First-principles data

Task: estimate the HSE06+D3 result for AlF2Br (#12).
Answer: mean first-shell distance at the F site 1.748 Å

Task: estimate the SCAN+rVV10 result for YNi4Cd (F-43m) (-0.5% biaxial strain in the (001) plane).
Answer: DOS near E_F (about ±0.2 eV) 0.643 states/eV per atom

When unstrained HgO (yellow, Pnma) is measured, the refractive index is 2.37.
Task: estimate the HSE06+D3(BJ) result for montroydite (HgO) (-2.4% uniaxial strain along [010]).
Answer: optical absorption threshold at 10 per micron 3.493 eV, power reflection coefficient at 589 nm 18.22 %, refractive index at a wavelength of 589 nm 2.490, k (589 nm) 0.000, refractive index at a wavelength of 193 nm 2.188 and k (193 nm) 1.276

Task: estimate the r2SCAN meta-GGA result for Ge4SiC (#156) (at 5 GPa).
Answer: relative volume variation -4.955 %

Q: What does r2SCAN meta-GGA give for Au4Ge (#121)?
A: The DOS near E_F (about ±0.2 eV) is 0.112 states/eV per atom.

Task: estimate the DFT (PBEsol) result for NbCuO3 (#148).
Answer: conduction-band effective mass 2.16 m₀

Q: What does EAM (force field) give for Fe5Co4Pt (P4/mmm) (remark: doubtful: it relaxed to a cell whose proportions differ from the given one's by over 8%)?
A: The elastic stiffness coefficient c44 is 128.0 GPa, the ν_H is 0.339, the polycrystalline longitudinal sound velocity is 5.423 km/s, the shear sound speed (polycrystalline) is 2.678 km/s and the Debye temperature (elastic) is 396.8 K.

Task: estimate the HSE06 hybrid DFT result for Ni2PtGe4 (#166).
Answer: wavenumber of the lowest-lying optical phonon at the Brillouin zone centre (negative if imaginary) 63.16 cm^-1

Q: What does HSE06 hybrid DFT give for In7Te (#225) (-0.8% uniaxial strain along [111])?
A: The theoretical band gap is 0.00 eV.

Q: What does PBEsol+DMFT give for Pt6MnTiSc4 (#164)?
A: The largest long-lived d-shell local moment in the paramagnetic state is 3.516 Bohr magnetons and the largest instantaneous d-shell moment m_inst is 3.677 Bohr magnetons.

Task: estimate the HSE06@PBE result for BiAg6PS6 (#146).
Answer: theoretical smallest direct gap 2.388 eV

Task: estimate the r2SCAN meta-GGA result for CrV3P4 (Pm) (+1% biaxial strain in the (001) plane).
Answer: theoretical band gap 0.00 eV

Q: What does r2SCAN meta-GGA give for Si2H2Cl4 (#14) (at 1 GPa)?
A: The theoretical band gap is 5.02 eV.

Q: What does PET-OMAD-S (machine-learned potential) give for BeSnPBi (#9)?
A: The volume per atom is 24.1 Å³ per atom.

Task: estimate the HSE06 hybrid DFT result for BiAlPb2O6 (#87).
Answer: ΔH_f -1.40 eV atom⁻¹

Task: estimate the WC result for Ru5Ge2Si3 (P2/m).
Answer: DOS near E_F (about ±0.2 eV) 0.171 states/eV per atom

Task: estimate the DFT (PBEsol) result for Cu3Ni2 (#71) (+1% biaxial strain in the (100) plane).
Answer: maximum first-shell Ni–neighbour separation r_max 2.537 Å and ε_⊥ (normal to the (100) plane) -0.728 %

Q: What does HSE06 hybrid DFT give for Cd2Hg2STe3 (P3m1) (+1% biaxial strain in the (0001) plane)?
A: The theoretical smallest direct gap is 0.279 eV, the strain energy per atom is 1.488 meV/atom and the direction-averaged in-plane stress σ_ip (positive for tension) is 0.737 GPa.

Q: What does PET-OMat-S (machine-learned potential) give for PbSnPd6Mg4 (#12)?
A: The ΔH_f is -0.62 eV atom⁻¹.

Task: estimate the WC result for AlGa2P3 (#8).
Answer: hole effective mass (harmonic mean over directions) 0.302 m₀

Task: estimate the r2SCAN meta-GGA result for Mo3W2V2 (#12) (-2.25% biaxial strain in the (001) plane).
Answer: maximum first-shell W–neighbour separation r_max 2.758 Å and ε_⊥ (normal to the (001) plane) 2.084 %

Task: estimate the HISS+SOC result for PtCuNb16 (#65) (+2.4% biaxial strain in the (010) plane, other dimensions held).
Answer: DOS near E_F (about ±0.4 eV) 0.830 states/eV per atom

Task: estimate the HISS result for Al2RuCo3 (#8) (on the lattice of Co3NiAl2) (remark: doubtful: the cell isn't fully relaxed).
Answer: total magnetic moment per atom 0.83 Bohr magnetons per atom

Q: What does HSE06 hybrid DFT give for In2Al3PAs4 (Imm2) (+3% biaxial strain in the (001) plane)?
A: The theoretical smallest direct gap is 1.767 eV.